According to hybrid DFT (HSE06), a complex of phosphorus on a lattice site and antimony on a lattice site in diamond-cubic germanium has a (2+/0) transition level above the valence band of 0.41 eV and a (2+/0) transition level below the conduction band of 0.34 eV.